## monoclinic zirconium dioxide [P2_1/c], N(O), charge +2, spin 1/2, on the O site with 3 Zr at a mean 2.09 Å, about C1 symmetry, nucleus: Zr with 7 O at 2.03 to 2.29 Å, 3.12 Å from the atom with the most spin
DFT-HSE06 results
remark: the isotropic part is numerically unsure by about 3 MHz; the isotropic part lacks core polarization
⁹¹Zr principal hyperfine coupling constant of smallest magnitude: -14.7 MHz
intermediate-magnitude principal value of the ⁹¹Zr hyperfine tensor: -15.2 MHz
⁹¹Zr hyperfine interaction tensor eigenvalue of greatest magnitude: -23.9 MHz